Task: estimate the HSE06 + one-dimensional multiphonon theory result for N on O's site next to Sn on In's site in InGaZnO4 [P2/m] (with its cations ordered, on the In site with 6 O neighbours at a mean 2.19 Å and the O site with 1 Ga + 3 In neighbours at a mean 2.15 Å, net spin 1 μB at charge +3 and 2 μB at charge +2, in a metastable form at charge +2) (remark: it has rearranged away from the named sites; one charge is never the lowest (negative U); the pair isn't bound at some charges; one vibration describes it poorly; from an extrapolated curve; near or past the s-wave limit, so it only shows fast capture; such values missed their lab check badly, and real capture can be far faster).
Answer: direct multiphonon electron capture cross-section at 450 K, charge state +3 1.8e-13 cm²